MoS₁.₄₈₅Te₀.₅₁₅ [R3m], randomly mixed alloy by HSE06 hybrid DFT -> calculated electronic band gap 1.50 eV
MgSe₀.₄₈₉S₀.₅₁₁ [F4̄3m], randomly mixed alloy by HSE06 hybrid DFT -> calculated electronic band gap 3.94 eV
Cd0.257Mg0.743Se [F-43m], random alloy by HSE06 hybrid DFT -> calculated electronic band gap 2.98 eV
Pt₀.₆₅Mo₀.₃₅Se₂ [P3̄m1], randomly mixed alloy by HSE06 hybrid DFT -> calculated electronic band gap 0.48 eV
Ag₁.₈₇₅Cu₁.₁₂₅PS₄ [Pmn2₁], randomly mixed alloy by HSE06 hybrid DFT -> calculated electronic band gap 2.31 eV
Mg0.933Pt0.067S [Fm-3m], random alloy by HSE06 hybrid DFT -> calculated electronic band gap 2.16 eV
ScNb₀.₇₅Ta₀.₂₅O₄ [P2/c], randomly mixed alloy by HSE06 hybrid DFT -> calculated electronic band gap 5.22 eV
Bi₁.₉₁₇Ir₀.₀₈₃Te₃ [R3̄m], randomly mixed alloy by HSE06 hybrid DFT -> calculated electronic band gap 0.88 eV
Sc₂Te₂.₆₈₈Se₀.₃₁₂ [Fddd], randomly mixed alloy by HSE06 hybrid DFT -> calculated electronic band gap 0.65 eV
Cd₀.₇₄₃Mg₀.₂₅₇Se [F4̄3m], randomly mixed alloy by HSE06 hybrid DFT -> calculated electronic band gap 2.00 eV
SrInYO4 [Pnma], random alloy by HSE06 hybrid DFT -> calculated electronic band gap 4.47 eV
SnSe₁.₉₃₉O₀.₀₆₁ [P3̄m1], randomly mixed alloy by HSE06 hybrid DFT -> calculated electronic band gap 1.33 eV
Zn0.625Mg0.375TiO3 [R-3], random alloy by HSE06 hybrid DFT -> calculated electronic band gap 4.87 eV
Sr₀.₆₅Ba₀.₃₅WO₄ [I4₁/a], randomly mixed alloy by HSE06 hybrid DFT -> calculated electronic band gap 6.16 eV
Cd₀.₆₂₅V₀.₃₇₅S [P6₃mc], randomly mixed alloy by HSE06 hybrid DFT -> calculated electronic band gap 0.97 eV
Cu₂MgSiSe₂.₅S₁.₅ [Pmn2₁], randomly mixed alloy by HSE06 hybrid DFT -> calculated electronic band gap 2.40 eV
Ni₂Si₀.₈₇₅Ge₀.₁₂₅O₄ [Fd3̄m], randomly mixed alloy by HSE06 hybrid DFT -> calculated electronic band gap 4.91 eV
CuAl₀.₁₀₇B₀.₈₉₃Se₂ [I4̄2d], randomly mixed alloy by HSE06 hybrid DFT -> calculated electronic band gap 2.45 eV
Cd₀.₅Mg₀.₅SiAs₂ [I4̄2d], randomly mixed alloy by HSE06 hybrid DFT -> calculated electronic band gap 1.76 eV
Sr₀.₉₀₅Ba₀.₀₉₅TiO₃ [Pm3̄m], randomly mixed alloy by HSE06 hybrid DFT -> calculated electronic band gap 3.54 eV
La₄NiO₈ [Cmmm] by r2SCAN meta-GGA -> calculated electronic band gap 1.06 eV
Fe₀.₇₅In₀.₂₅PO₄ [Cmcm], randomly mixed alloy by HSE06 hybrid DFT -> calculated electronic band gap 3.36 eV
Li₂PdCl₅ [Cmcm] by r2SCAN+rVV10 -> calculated electronic band gap 0.00 eV
C₁₆H₁₆Ag₂F₆N₂O₆S₄ [P1̄] by r2SCAN+rVV10 -> calculated electronic band gap 2.88 eV